DFT results

[PBE0@PBE] tetragonal GeSiO4 in P-421m, (0 0 1) face, 11.2 Å film: calculated bandgap energy = 3.71 eV
[r2SCAN meta-GGA] rhombohedral TaNbW2C3 in R3m, neutral Ta vacancy, 28-atom cell: mean density of states in a window of roughly ±0.4 eV centred on E_F = 0.366 states/eV per atom
[DFT (PBEsol)] InZrF5 in Cm: average volume per atom = 21.1 Å³ per atom
[r2SCAN meta-GGA] trigonal ScNiAl in P31m, neutral Sc vacancy, 27-atom cell: average outward relaxation of the first-neighbor shell around the defect = -0.090 Å, maximum change in position of a host atom = 0.596 Å
[DFT (PBEsol)] tetragonal Ag2Zn2Sn in P4/mbm, (1 0 0) face, 11.8 Å film: electron work function = 4.32 eV
[DFT-LDA] orthorhombic Mg3V2O8 in Cmce (remark: doubtful: it includes the strain energy of another functional's geometry): ΔE_f = -2.95 eV/atom
[HSE06 hybrid DFT] trigonal YScN2 in P-3m1, neutral Y vacancy (site 1 of 2), 48-atom cell (remark: doubtful: the moment doesn't fit the electron count, so bands are partly filled on this k-mesh): calculated largest gap near E_F = 0.597 eV, calculated ε(lowest unoccupied) − ε(highest occupied) = 0.000 eV, total magnetic moment per cell = 2.5 μ_B, largest local magnetic moment (spin contribution) = 0.374 μ_B
[MACE-MPA-0 (machine-learned potential)] monoclinic Co3PdNi6 in P21/m, substitutional Ag impurity at the Pd site, 1 in 4: substitution energy = 0.70 eV
[DFT-LDA] monoclinic BaZrAs2O8 in C2/m, substitutional Sn impurity at the As site, 1 in 8: calculated largest gap near E_F = 3.239 eV, calculated ε(lowest unoccupied) − ε(highest occupied) = 0.421 eV
[rSCAN] tetragonal Pt4PdAu in P4/mmm: mean density of states in a window of roughly ±0.4 eV centred on E_F = 1.261 states/eV per atom
[HSE06 hybrid DFT] monoclinic Ni2Cu in C2/c, (0 1 0) face, 8.6 Å film (remark: doubtful: the cells may be in different spin or electronic states, so their differences needn't come from the stated change): mean density of states in a window of roughly ±0.2 eV centred on E_F = 0.226 states/eV per atom, spin polarization around the Fermi energy = -8.25 %, largest local magnetic moment (spin contribution) = 0.990 μ_B
[SOGGA] tetragonal La5GaAl2 in I4/mcm, neutral Al vacancy, 32-atom cell, from the pure elements (remark: doubtful: it includes the strain energy of another functional's geometry): formation energy = 1.62 eV
[r2SCAN meta-GGA] orthorhombic NbRuAu in Cmcm, (1 0 0) face, 9.2 Å film: mean NN distance = 2.616 Å, z_max − z_min of the slab's atomic positions = 7.889 Å, shortest interatomic distance d_min = 2.488 Å
[PBEsol+D3(BJ)] trigonal CsNa2Bi in P-3m1, neutral Na vacancy (6-fold site), 32-atom cell, from the pure elements (remark: doubtful: it includes the strain energy of another functional's geometry): formation energy = 1.62 eV
[DFT-LDA] hexagonal TaN in P63/mmc: mean density of states in a window of roughly ±0.4 eV centred on E_F = 0.183 states/eV per atom
[PBEsol+DMFT] hexagonal Nb2WCN2 in P-6m2: largest persistent d-electron local moment in the paramagnet = 0.013 μ_B, largest instantaneous d-electron local moment = 1.623 μ_B